Calculated properties

Formula; Symmetry; Case; Method; Remark; Result
AlN(10-10), with one NH2 on each top Al and one H on each top N; -; "reaction N-AlH2(NEtMe2)* + NH3 → N-AlH(NH2)(NEtMe2)* + H2 (co-reactant's ligand exchange; following N-H* + AlH3(NEtMe2) → N-AlH2(NEtMe2)* + H2; the grafted Al is bonded to one N and two NH2 of the surface), 0.93 nm² cell"; r2SCAN+rVV10; "a ligand had already left the adsorbed group, unlike in the equation; the reference surface relaxed to a lower form; the starting fragment isn't quite the equation's"; change in outward dipole moment per cell from the pre-reaction to the post-reaction surface (any gaseous product removed) 0.10 e Å
gallium arsenide; -; Sn–Be complex (Sn_Ga–Be_Ga), charge 0, atom: As with 1 Be at 2.30 Å, 2 Ga at 2.46 Å and 1 Sn at 2.60 Å, 2.3 Å from the defect; r2SCAN ΔSCF; "such values missed their lab check; one k-point can split like atoms by about 0.3 eV"; "binding-energy shift of the As 3d photoemission peak from its position in the defect-free material 0.06 eV; initial-state As 3d binding-energy shift with respect to the pristine crystal 0.07 eV; ΔEB(As 3d) due to final-state effects (vs. the pristine host) -0.01 eV"
decomposition of SiHCl3* to SiCl3* + H* over Ni/Si-terminated NiSi(111) in the presence of coadsorbed PF3 (2.6 nm⁻²); -; simulation cell of 1.16 nm² in the surface plane; harmonic transition-state theory on RPBE//rev-vdW-DF2; "may be too fast, as any rise to the separated fragments isn't counted; the reactant is unbound in this method, so this means little"; "log10 of the forward rate constant in s⁻¹ at 200 °C -3.0; log10 of the forward rate constant in s⁻¹ at 300 °C -0.4; log10 of the forward rate constant in s⁻¹ at 400 °C 1.4"
sapphire (alumina); -; Ni at the Al position, charge 0, spin 1/2, about C1 symmetry, nucleus: Al with 6 O at 1.84 to 1.98 Å, 3.49 Å from the atom with the most spin; PBEsol on HSE06 geometries; the isotropic part lacks core polarization; "a_iso(²⁷Al) 4.53 MHz; ²⁷Al anisotropic hyperfine constant b (A∥ = a + 2b) 0.90 MHz"
amorphous SiO2 with 4.1 OH/nm²; -; "band of the O-C stretch of CH2 bonded to C and O (mixed with the C-C stretch of CH3 bonded to C; one mode per cell) at the reacting site after the step O-H* + SiMe3(OEt) → O-SiMe2(OEt)* + CH4, lateral cell size 1.5 nm²"; rev-vdW-DF2; "such values missed their lab check in r2SCAN+rVV10; one small patch, and a learned potential made the glass; the product may have lower forms"; harmonic vibrational frequency 1017 cm^-1
gas-phase reaction MoCp2 + SiH3NHSiH3 → MoH(N(SiH3)2)Cp2; -; "second reactant: a molecular model of an imide bridge; surface modeled: silicon nitride"; ωB97X-D3(BJ); -; "entropy of activation at 298 K and 1 bar relative to the separated reactants on the triplet path -168.7 J/(mol K); ZPE correction to ΔH‡ (triplet surface, relative to separated reactants) -3.8 kJ/mol"
Ir3Ta; Pm-3m; cleavage along the (100) plane, L12, cleavage-plane spacing 1.95 Å, Ir+Ta-terminated on one side and Ir-terminated on the other; DFT (r2SCAN); -; "unrelaxed E_sep (opening δ = 0.15 Å) 0.216 J/m2; unrelaxed E_sep (opening δ = 0.3 Å) 0.738 J/m2; unrelaxed E_sep (opening δ = 0.45 Å) 1.423 J/m2; unrelaxed E_sep (opening δ = 0.6 Å) 2.173 J/m2; unrelaxed E_sep (opening δ = 0.8 Å) 3.163 J/m2; unrelaxed E_sep (opening δ = 1.05 Å) 4.272 J/m2"
H-terminated Si(100)-(2×1) with one H per dimer atom; -; reaction Si-H* + FeCp2 → Si-Fe(C5H5)* + CpH (ligand exchange on a hydrogen-ended surface), 1.18 nm² slab cell; HSE06-D3(BJ)//r2SCAN+rVV10 with a ωB97M-V cluster correction; "not checked against measurements; a spin crossing wasn't calculated"; "activation energy from the adsorbed state 2.36 eV; relative energy of the transition state (zero = separated reactants) 1.77 eV; reverse barrier (largest rise from a minimum to a saddle) 0.21 eV"
gas-phase dissociative electron attachment e⁻ + InBr3(SMe2) → InBr2(SMe2) + Br⁻; -; -; CCSD(T)//ωB97X-D3(BJ); not checked against measurements; 0 K thermochemical threshold energy 0.17 eV
amorphous 3:1:1 indium-gallium-zinc oxide; -; In atom (bonded to 5 O at 2.08 to 2.23 Å), melt-quench model no. 7, without defects; HSE06 on r2SCAN geometries; "such values missed their lab check, which had only other elements; a learned potential made the glass; the sign means little, as η is near 1"; ¹¹⁵In NQCC (C_Q) 160 MHz
clean InSb(110); -; "reaction H2S(g) → SH* + H* (dissociative adsorption; SH goes to the In atom and H to the Sb atom) at two bonded surface atoms (bare In and bare Sb), 1.80 nm² cell"; transition-state theory on RPBE//r2SCAN+rVV10; r2SCAN+rVV10 missed its lab check on barriers; "common logarithm of the barrier-crossing frequency per free site, in s⁻¹, from the gas at 1 Torr and 300 °C -3.8; common logarithm of the barrier-crossing frequency per free site, in s⁻¹, from the gas at 1 Torr and 400 °C -2.8; common logarithm of the barrier-crossing frequency per free site, in s⁻¹, from the gas at 1 Torr and 500 °C -2.0"
reaction Al(CH3)2Cl* → Al(CH3)Cl* + CH3* on Al-terminated γ-TiAl(110) precovered with 8.8 CH3 per nm²; -; simulation cell of 1.37 nm² in the surface plane; RPBE//rev-vdW-DF2; "the layer has a lower arrangement that the search missed; the barrier may be too high, as the path starts above the reactants' lowest state; the saddle has no imaginary mode on a rigid slab; the surface itself rearranges; counts from the reactant's rearranged layer; the top may be too high, as its layer is in a higher form than the reactant's; the search may have missed a lower arrangement of the layer; may include a further rebuilding of the surface; the layer is metastable; any barrier to entering the layer is left out; DFT didn't follow the whole path"; transition-state energy relative to the gas-phase reactant 2.01 eV
the reaction cyclo[C(CH2)CHCCHCH]* → cyclo[C(CH2)CCCHCH]* + H* on Al-terminated D023-ZrAl3(110); -; -; r2SCAN+rVV10//rev-vdW-DF2; the same calculation in rev-vdW-DF2 missed its lab check; Ea from the adsorbed reactant 0.88 eV
amorphous 2:1:2 indium-gallium-zinc oxide; -; "Zn atom (bonded to 4 O; 3.43 Å from the defect) at an O vacancy (charge 0; the missing O was bonded to 1 In, 1 Ga and 1 Zn; nearest metals Ga at 1.6 Å, In at 1.6 Å, Zn at 2.0 Å, In at 3.3 Å and Zn at 3.4 Å)"; LAK on r2SCAN geometries; "such values missed their lab check; a learned potential made the glass; the sign means little, as η is near 1"; ⁶⁷Zn quadrupolar coupling constant C_Q -19.4 MHz
amorphous 1:2:1 indium-gallium-zinc oxide; -; "Ga atom (with a share of the trapped electrons; neighbours O at 1.91, 1.92 and 1.93 Å; nearest metal Ga at 2.57 Å; 1.44 Å from the defect) at an O vacancy (charge 0; the missing O was bonded to 1 In and 2 Ga; nearest metals Ga at 1.4 Å, Ga at 1.5 Å, In at 3.3 Å, In at 3.4 Å and Ga at 3.5 Å)"; DFT (r2SCAN); "such values missed their lab check; a learned potential made the glass; includes a lasting rearrangement of the glass"; "⁷¹Ga NMR quadrupolar coupling parameter C_Q 25.1 MHz; electric-field-gradient (EFG) asymmetry η 0.78"
Ga2O3 with an amorphous structure; -; Ga atom (bonded to 5 O at 1.90 to 2.00 Å), melt-quench model no. 6, without defects; DFT (r2SCAN); "such values missed their lab check; a learned potential made the glass"; "⁷¹Ga NMR quadrupolar coupling parameter C_Q 22.3 MHz; electric-field-gradient (EFG) asymmetry η 0.08"
bare (111)-oriented Rh; -; band of the O-C stretch of CH3 bonded to O (one mode per cell) at the reacting site before the step OMe* → O* + CH3* (earlier: OMe is adsorbed alone), lateral cell size 1.0 nm²; DFT (PBEsol); not checked against measurements; out-of-plane IR intensity per cell 46 km/mol
monoclinic hafnium oxide; -; N at the O position, threefold O site, charge +4, 1 unpaired electron(s), off-centre N in an interstitial-next-to-vacancy configuration; hybrid DFT (HSE06); -; "N–O distance (4th nearest O among the neighbors of N and of its original site) 2.80 Å; N–O stretching force constant for the 4th nearest O among the neighbors of N and of its initial site 1.2 eV/Å²; N–O distance (5th nearest O among the neighbors of N and of its original site) 2.81 Å; N–O stretching force constant for the 5th nearest O among the neighbors of N and of its initial site 0.1 eV/Å²"
aqueous reaction HF + H12Si6 (SMILES [SiH2]1[SiH2][SiH2][SiH2][SiH2][SiH2]1) → SiH2F(SiH2SiH2SiH2SiH2SiH3); -; un-ionized molecules at 1 M in pure water, without explicit solvation; DLPNO-CCSD(T)/CBS//B3LYP-D4 plus ωB97M-V/SMD solvation; "checked against only a few measurements; the continuum hydrates HF too weakly"; Gibbs free energy change for the reaction at 25 °C -62.8 kJ/mol
tetragonal P42/nmc Hf0.5Zr0.5O2 with Ag substituting 6.25% of the cation sites and charge-compensating vacancies on 4.69% of the O sites; -; fully relaxed Hf15Zr15Ag2O61 supercell, one special quasi-random structure; r2SCAN+rVV10; "this method missed its lab check; the tetragonal cell is distorted, and is tetragonal only on average"; "⟨ε^S⟩, static relative permittivity 28.3; lowest eigenvalue of the clamped static dielectric tensor 25.5; intermediate principal value of the clamped static dielectric tensor 28.4; largest principal static dielectric constant at fixed strain 31.1"
uncovered Cu(111) substrate; -; one impact of a neutral 5 eV O atom, θ = 0°, trajectory passing 0.71 Å from one outermost Cu and 1.90 Å from a second outermost Cu, substrate at 0 K, snapshot at the projectile's peak force; r2SCAN molecular dynamics; "the total energy wasn't well conserved; one trajectory, not a mean"; projectile KE 2.77 eV
wurtzite-structure AlN containing 16.7 at.% magnesium and 16.7 at.% hafnium relative to total cations; -; (0001) epitaxial film, biaxial strain of -3%, alloy modelled by one Al32Mg8Hf8N48 SQS, spatially uniform P reversal passing through hexagonal BN-like layers; DFT (PBEsol); "the same calculation in r2SCAN+rVV10 missed its lab check; real films switch at far lower fields"; "homogeneous-switching coercive field from the path's steepest slope, forward 35.2 MV/cm; intrinsic switching field from the maximum slope of the energy path, backward 34.5 MV/cm"
Ti(0001) (clean surface); -; ordered monolayer of the amine C4H11N (R-NH2 → RNH2*, R = butyl), coverage 4.49 molecules nm⁻², 1 per surface cell; optB88-vdW on rev-vdW-DF2 geometries; "not checked against measurements; r2SCAN+rVV10's magnetism here may be an artefact; noisy by about 0.05 eV"; WF of the uncoated surface 4.58 eV
β-Si3N4(0001) with 6.0 NH2 and 6.0 NH per nm²; -; band of the O-C stretch of CH3 bonded to O (2 modes per cell) at the reacting site after the step N-H* + SiPh(OMe)3 → N-SiPh(OMe)2* + MeOH, 1.5 nm² cell; r2SCAN+rVV10; "such values missed their lab check in r2SCAN+rVV10; the product may have lower forms"; "harmonic vibrational frequency of the band's lowest mode 1086 cm^-1; position of the band's highest-lying mode in the harmonic approximation 1093 cm^-1"